{"compound": "polar Pca2₁ orthorhombic HfO₂", "system": "(111) film at -3% biaxial strain, uniform polarization reversal with the polar and spacer layers swapping roles", "method": "r2SCAN meta-GGA", "remark": "the same calculation in r2SCAN+rVV10 missed its lab check; real films switch at far lower fields", "intrinsic coercive field from the maximum slope of the switching path, forward [MV/cm]": 13.3, "Ec,int from the path's maximum slope, backward direction [MV/cm]": 16.4}
{"compound": "amorphous phase of InGaZnO₄ (3 K/ps quench)", "system": "Zn atom (bonded to 4 O and 1 H; to 4 O without the defect; 1.74 Å from the defect) at an O vacancy holding one H (charge +1; as H on metal; the missing O was bonded to 1 In, 1 Ga and 2 Zn; nearest metals Zn at 1.7 Å, Zn at 1.8 Å, Ga at 2.1 Å, In at 3.0 Å and Zn at 3.2 Å)", "method": "HSE06 on r2SCAN geometries", "remark": "such values missed their lab check; a learned potential made the glass; includes a lasting rearrangement of the glass", "zinc-67 quadrupolar coupling C_Q [MHz]": 20.3}
{"compound": "amorphous SiO2 with 4.1 OH per nm²", "system": "reaction O-H* + MoF6 → O-MoF5* + HF at a full inhibitor layer of bis(dimethylamino)dimethylsilane (bound by SiMe2(NMe2)2 + H* → SiC4H12N* + C2H7N; 2.1 per nm²), less one molecule per cell,, 1.45 nm² cell", "method": "HSE06-D3(BJ)//r2SCAN+rVV10", "remark": "not checked against measurements; its electronic state is in doubt; one patch of a glass that a learned potential made; the reference layer relaxed to a lower form; the slab has a lower form", "activation energy from the adsorbed state [eV]": 1.14}
{"compound": "Me-amd adsorbed on Ru(0001)", "system": "Me-amd: N,N'-dimethylacetamidinate", "method": "optB88-vdW//rev-vdW-DF2", "remark": "the same calculation in rev-vdW-DF2 missed its lab check", "ΔE_form with CH₄, NH₃ and H₂ gases as the energy reference [eV]": 2.47}
{"compound": "conversion of H₂O + SiF₃(OAs(OH)₂) to As(OH)₃ + SiF₃(OH) in water", "system": "undissociated molecules at 1 mol/L in pure water, no explicit solvent", "method": "ωB97M-V/C-PCM//B3LYP-D4", "remark": "checked against only a few measurements", "ΔG of reaction (25 °C) [kJ mol⁻¹]": -5.2}
{"compound": "clean Si(100)-p(2×2) with buckled dimers", "system": "W atom (in Cl2OW; bonded to O and 2 Cl, and to Si of the surface) of reacted WOCl4 (split into Cl2OW (on Si) and 2 × Cl (on Si)), coverage 0.85 per nm²", "method": "r2SCAN ΔSCF on r2SCAN+rVV10 geometries", "remark": "not checked against measurements; other products may be lower; less sure, as electrons probably drifted into a level that the hole pulls down; less sure for a transition metal in a compound", "W 4f7/2 BE relative to that of W coordinated to O and 4 Cl in WOCl₄ vapor [eV]": -5.07, "final-state (screening) part of the W 4f7/2 shift (relative to W bonded to O and 4 Cl in gaseous WOCl4) [eV]": -2.69}
{"compound": "In(NMe2)3 adsorbed on fluorinated bixbyite In2O3(111), with 10.1 F per nm²", "system": "coverage 0.56 per nm², intact", "method": "r2SCAN+rVV10", "remark": "the gap nearly closes, so it's sensitive to the cell and method; one of several forms of this termination; a bond of the surface opens", "E_def(surface) [eV]": 2.21, "adsorbate deformation energy [eV]": 1.05, "interaction energy of the deformed adsorbate and surface [eV]": -7.20, "ΔEc,nl on adsorption (nonlocal dispersion term) [eV]": -0.86}
{"compound": "GaN", "space_group": "P6₃mc, No. 186", "system": "wurtzite structure, in uniaxial strain normal to (0001), lateral lattice held", "method": "DFT (PBEsol)", "true tensile stress at 15% strain [GPa]": 31.6, "true tensile stress at 18% strain [GPa]": 25.2}
{"compound": "initially bare Mo(110), after adsorbing 3.6 Br per nm²", "system": "0.84 nm² cell", "method": "rev-vdW-DF2//r2SCAN+rVV10", "remark": "r2SCAN+rVV10 missed its lab check on level shifts", "Φ [eV]": 4.46, "modification-induced work function change, ΔΦ [eV]": -0.32}
{"compound": "symmetric TaN(001)/a-Al₂O₃/TaN(001) capacitor structure", "system": "interface 2", "method": "LAK", "remark": "one small model of the interface; the same calculation in HSE06 failed its lab check", "SBH for electrons at the metal/oxide contact [eV]": 0.61}
{"compound": "4H-SiC", "space_group": "P6₃mc, No. 186", "system": "tantalum substituting for carbon (Ta_C), on the 2a site with 4 Si neighbours at a mean 1.89 Å", "method": "G0W0@r2SCAN + r2SCAN relaxation energies", "remark": "spin-orbit coupling matters here, and is left out; less sure for a partly filled d or f shell; an unsure finite-size correction; the host's gap may be too narrow; not converged with the cell's size; not checked against measurements", "ε(+3/+2) − Ev [eV]": 0.47}
{"compound": "the gas-phase reaction [V(OMe)4]2 → 2 V(OMe)4", "method": "a collision-limit estimate on r2SCAN-D4//PBE0-D3(BJ)", "remark": "not checked against measurements; a ground state's spin is unsure", "log10(k∞,max/s⁻¹) at 200 °C": 10.2, "log10(k∞,max/s⁻¹) at 300 °C": 11.9, "log10(k∞,max/s⁻¹) at 400 °C": 13.0}
{"compound": "the reaction CH3OH* → CH3* + OH* on Rh(211)", "method": "optB88-vdW//rev-vdW-DF2", "remark": "not checked against measurements", "ΔEr (each adsorbed species calculated separately) [eV]": -0.85}
{"compound": "isolated neutral K–Y atom pair", "system": "lowest electronic state found, positive if the Y end is positive", "method": "scalar-relativistic r2SCAN", "dipole moment at R = 0.6 Å [D]": 0.52, "dipole moment at R = 0.7 Å [D]": 1.54, "dipole moment at R = 0.8 Å [D]": 1.53, "dipole moment at R = 0.9 Å [D]": 1.03, "dipole moment at R = 1 Å [D]": 0.89, "dipole moment at R = 1.1 Å [D]": -0.06}
{"compound": "zinc-blende GaAs", "space_group": "F4̄3m, No. 216", "system": "molybdenum interstitial (Moᵢ), neutral, 1e20 defects/cm³", "method": "r2SCAN + T-matrix and Boltzmann transport", "remark": "this method missed its lab check", "lattice contribution to the thermal conductivity at 200 K [W/(m·K)]": 29.5, "lattice contribution to the thermal conductivity at 400 K [W/(m·K)]": 17.3, "lattice contribution to the thermal conductivity at 600 K [W/(m·K)]": 12.5}
{"compound": "SiH₄ on bare TiN(111) (Ti termination)", "system": "coverage 1.08 per nm², reacted: split into SiH2 (on Ti) and 2 × H (on Ti), 2 Si-H bonds opened", "method": "vdW-DF2", "remark": "the same calculation in r2SCAN+rVV10 missed its lab check; the program warned about an electronic state; may include a change of the slab's magnetic state", "reactive adsorption energy E_ads vs. gas-phase adsorbate (more negative = stronger binding) [eV]": -3.84}